Formula & Space group & System & Method & Result \\
\hline
CuF$_{6}$Fe & R$\bar{3}$, rhombohedral & - & DFT-r2SCAN & net magnetization 0.88 μB/atom \\
FeO & I-4m2 & start: HSE06 & G₀W₀@HSE06 & G0W0 quasiparticle band gap with an HSE06 starting point 1.67 eV; G0W0/HSE06 lowest spin-allowed direct bandgap 1.95 eV; spin splitting of the conduction band edge (HSE06+G0W0) 0.00 eV; splitting between majority- and minority-spin valence band edges in HSE06-based G0W0 0.00 eV \\
F$_{8}$NiSb & C2/m, monoclinic & - & r2SCAN+U & mean atomic volume 12.7 Å3/atom \\
ArCCl$_{2}$Cr$_{2}$ & P$\bar{3}$m1, trigonal & - & r2SCAN+rVV10 & calculated band-gap energy 1.42 eV \\
Ga$_{2}$Ir$_{2}$Li$_{5}$ & P$\bar{3}$m1, trigonal & - & DFT-r2SCAN & mean atomic volume 14.4 Å3/atom \\
CuF$_{5}$Mn & P$\bar{1}$, triclinic & - & r2SCAN+U & ρ$_{calc}$ 3.99 g/cm³; decomposition energy (negative if stable) 42 meV/atom \\
lithium indium oxide & Fd$\bar{3}$m, cubic & - & DFT-r2SCAN & net magnetization 0.00 μB/atom \\
LiCeIr & Pnma & - & DFT-r2SCAN & mean atomic volume 19.4 Å3/atom \\
cotunnite hafnia & Pnma, orthorhombic & compare: structure & PBEsol against the same structure & relative energy ΔE$_{PBEsol}$ referenced to the lower-energy structure reported for the trial 90 meV/atom \\
Cl$_{2}$GeLa$_{2}$ & R$\bar{3}$m, rhombohedral & - & r2SCAN+rVV10 & calculated monolayer E$_{g}$,dir − E$_{g}$ 0.09 eV; isolated-layer ionization energy IE (work function if metallic) 4.59 eV; vacuum level difference across the freestanding monolayer 0.00 eV; calculated ΔE$_{g}$ (free-standing 1L − bulk) 0.09 eV; net sheet magnetisation of a free-standing layer 0 μB per nm² \\
O$_{6}$Ra$_{2}$SrW & I4/m, tetragonal & - & DFT-PBEsol & net magnetization 0.00 μB/atom \\
AlBCu$_{2}$S$_{4}$ & Pc, monoclinic & - & DFT-HSE06 & calculated band-gap energy 3.28 eV \\